Crystal; Symmetry; System; Theory; Remark; Result
MoCl5 adsorbed on (112)-oriented, Si-terminated tetragonal MoSi2 after predeposition of 16.9 Si atoms per nm²; -; slab cell with a surface area of 1.24 nm²; r2SCAN+rVV10//rev-vdW-DF2; "the same calculation in rev-vdW-DF2 missed its lab check on clean surfaces; the surface itself rearranges; the layer rearranges into a lower form than its reference; the layer has a lower arrangement that the search missed"; adsorption energy (negative values indicate binding) -3.83 eV
O vacancy holding two H in amorphous In-Ga-Zn oxide (In:Ga:Zn = 3:2:1); -; -; HISS; "a learned potential made the glass; not checked against measurements; in r2SCAN it would probably ionise first at some sites; a larger cell would probably lower r2SCAN's barrier at some sites"; std. dev. over sites of the lowest activation energy Ea for forming H2 from two metal–hydrogen bonds in one step (charge 0) 0.30 eV
a-InGaZnO (In:Ga:Zn = 5:1:6); -; O atom (bonded to 2 In and 2 Zn at 1.96 to 2.24 Å), quenched sample no. 1, free of defects; r²SCAN; "such values missed their lab check; a learned potential made the glass"; "¹⁷O C_Q -1.50 MHz; asymmetry ηQ of the quadrupole coupling tensor 0.43"
InGaZnO4 (amorphous); -; "Zn atom (bonded to 4 O; 3.61 Å from the defect) at an O vacancy holding two H (charge 0; as two H on metals; the missing O was bonded to 1 Ga and 2 Zn; nearest metals Zn at 1.5 Å, Zn at 2.7 Å, Zn at 2.8 Å, Zn at 3.5 Å and Ga at 3.5 Å)"; r²SCAN; "such values missed their lab check; a learned potential made the glass; the structure isn't a minimum in HSE06; includes a lasting rearrangement of the glass"; "electric quadrupole interaction constant C_Q(⁶⁷Zn) 26.0 MHz; asymmetry ηQ of the quadrupole coupling tensor 0.47"
cubic titanium mononitride; No. 225; free-standing (110) slab, 0.75 nm thick,, 5-atomic-layer-thick film; r²SCAN; this method missed its lab check on elements' work functions; work function Φ 2.94 eV
OH-terminated α-cristobalite SiO2(101) with 4.9 single Si-OH groups per nm²; -; band of the bend of OH bonded to Si (one mode per cell) at the reacting site after the step O-H* + RuCp2 → O-Ru(C5H5)* + CpH, 1.6 nm² per periodic cell; GGA-PBEsol; "not checked against measurements; the product may have lower forms; rough, from few k-points"; integrated IR absorption intensity per cell, summed over both in-plane polarisations 23 km/mol
pseudomorphic V film on Hf(0001); -; θ = 2 ML; r2SCAN+rVV10; the slab's magnetism may be an artefact; "WF 3.50 eV; d_min between first-ML atoms and substrate Hf 2.86 Å; magnitude of the topmost atomic layer's Hirshfeld magnetic moment per atom (spin only) 2.34 μB; Ed − EF of the surface layer 1.02 eV"
(3-aminopropyl)triethoxysilane adsorbed on bare Co(0001); -; molecularly adsorbed at 0.68 per nm²; r2SCAN+rVV10; at best metastable, as a reacted form is lower in r2SCAN+rVV10; "total Bader charge summed over the adsorbate atoms, net of nuclear charge -0.03 e; adsorption-induced work function change -1.92 eV; absolute net spin population of the adsorbate from Hirshfeld analysis 0.14 μB"
isolated neutral Li–C diatomic system; -; energy: CM frame, scattering: classical, potential: repulsive part, state: lowest found; scalar-relativistic MP2; not checked against measurements; "MTCS at 100 eV 0.748 Å²; MTCS at 300 eV 0.323 Å²; MTCS at 1000 eV 0.101 Å²; MTCS at 3000 eV 0.0259 Å²"
elementary step CH3OH* → CH2OH* + H* on F-covered Mo(110) with 7.1 preadsorbed F atoms per nm²; -; slab cell with a surface area of 1.12 nm²; RPBE//rev-vdW-DF2; "the layer rearranges into a higher form than its reference, and a lower one may exist; the barrier may be too high, as the path starts above the reactants' lowest state"; reverse activation energy relative to the separately adsorbed products 0.67 eV
B4 zinc(II) oxide; -; v(Zn)-F(O) pair, charge +1, spin 1, about Cs symmetry, nucleus: F with 3 Zn at 2.05 to 2.06 Å, part of the defect, 3.61 Å from the atom with the most spin; HSE; in a test radical the isotropic part was over 25% off the all-electron value; "principal value of A(¹⁹F) with the smallest magnitude -1.56 MHz; middle-magnitude ¹⁹F HFC tensor principal component 2.27 MHz; largest-magnitude principal value of the ¹⁹F hyperfine tensor -3.09 MHz; core-polarization contribution to the isotropic ¹⁹F hyperfine constant -0.68 MHz"
zircon-type hafnium orthosilicate; -; v(Si) center, charge -1, spin 1/2, about C1 symmetry, nucleus: Hf with 8 O at 1.97 to 2.40 Å, 3.2 Å from the atom with the most spin; HSE; -; "atomic spin population (Voronoi partitioning) -0.002 electrons; atomic d spin population ρd (PAW sphere) -0.002 electrons"
cubic AlIr; No. 221; free-standing (110) slab, 0.64 nm thick,, slab of 3 atomic layers, ordered O adlayer (7.9 atoms/nm²) on the top surface, 300 K, transport along [001]; RPBE on rescaled r2SCAN geometries; not checked against measurements; "ballistic conductance per unit width for a Fermi level shift of -0.2 eV 6.58 G₀/nm; ballistic conductance per unit width for a Fermi level shift of -0.1 eV 7.03 G₀/nm; ballistic conductance per unit width for a Fermi level shift of +0.1 eV 7.15 G₀/nm; ballistic conductance per unit width for a Fermi level shift of +0.2 eV 7.05 G₀/nm"
HCl-mediated Ga–P bond scission in the GaP model cluster Ga(OH)2(H2O)-PH2 in water; -; 3 additional explicit water molecules, 1 M preassociated etchant, incoming ligand binds to the metal first; r2SCAN-D4/SMD//B3LYP-D4; "this method missed its lab check; the metal has fewer neighbors than in many solids, so may react far more easily than its film; the metal may hold too few waters; ωB97M-V's barriers on metals are below measured ones"; "ΔG‡ at 25 °C (maximum rise in G from the reactants or any prior minimum) 55.9 kJ mol⁻¹; lg(k/s⁻¹) per bond from Eyring theory at 25 °C and c(preassociated etchant) = 1 mol/L 3.0"
isolated neutral Se–Kr diatomic system; -; lowest state found, referenced to the free atoms; scalar-relativistic MP2; not checked against measurements; "interaction potential at an internuclear distance of 2 Å 2.842 eV; interaction potential at an internuclear distance of 2.2 Å 1.605 eV; interaction potential at an internuclear distance of 2.4 Å 1.229 eV; interaction potential at an internuclear distance of 2.6 Å 0.777 eV; interaction potential at an internuclear distance of 2.8 Å 0.381 eV; interaction potential at an internuclear distance of 3 Å 0.173 eV"
fluorinated anatase TiO2(001), with 4.7 terminal F per nm²; -; etch step HBr(g) → Br (on 1 Ti) + H (on 1 O) (HBr splitting its H-Br bond, starting over Ti and O), 1.28 nm² slab cell; RPBE//r2SCAN+rVV10; "not checked against measurements; a higher saddle may lie on the way; the saddle covers only a later part of the step; the saddle covers only part of the step"; activation barrier in the reverse direction 0.58 eV